Computed values

When the gas-phase ion-pair formation e⁻ + GaH(NMe2) → GaH⁺ + NMe2⁻ + e⁻ is calculated with B2GP-PLYP-D3(BJ)//ωB97X-D3(BJ) (remark: not checked against measurements), the 0 K thermochemical threshold energy is 9.63 eV. We ran RPBE on Rh on Co's site in hcp Co [P63/mmc] and found that its m$_{loc}$ (solute) is 0.6 μB and its change in total magnetic moment due to the defect is -0.7 μB. When the Tc + I system (two neutral atoms in free space) (lowest-energy state found, zero impact parameter, as a function of c.m. collision energy) is calculated with scalar-relativistic MP2 (remark: not checked against measurements), the closest-approach distance at 1000 eV is 0.713 Å and the closest-approach distance at 3000 eV is 0.513 Å. When the gas-phase reaction PCl2 → PCl + Cl is calculated with a collision-limit estimate on CCSD(T)//PBE0-D3(BJ) (remark: not checked against measurements), the log10 of an upper bound on the high-pressure rate constant in s⁻¹ at 200 °C is -18.5, the log10 of an upper bound on the high-pressure rate constant in s⁻¹ at 300 °C is -12.5 and the log10 of an upper bound on the high-pressure rate constant in s⁻¹ at 400 °C is -8.3.